Calculated properties

According to PBEsol on r2SCAN+rVV10 geometries, an unsupported 6-cation-layer (001) slab cleaved from ferroelectric o-Hf0.5Zr0.5O2 (Pca21) (c is the polar axis, cation planes alternate between Hf and Zr, top and bottom surfaces each gain 1 NH3 per cell (26 Å²), face names follow the as-cut polarization) (remark: not checked against measurements; the film left that phase as it relaxed, and what it became depends on the search; rough, as the bare film leaves this phase) has a ΔE per adsorbed NH3 with respect to the clean film (negative when adsorption is favored) of -1.094 eV.
According to r2SCAN on r2SCAN+rVV10 geometries, the 5-cation-layer free-standing R3 HfO2(111) slab (Miller indices referred to the 5.1 × 5.1 × 5.1 Å cell, 1 HF per face per 44 Å² surface cell, face labels follow the polarization of the film as cut) (remark: not checked against measurements; the film left that phase as it relaxed, and what it became depends on the search; rough, as the bare film leaves this phase) has a ΔE per adsorbed HF with respect to the clean film (negative when adsorption is favored) of -2.182 eV.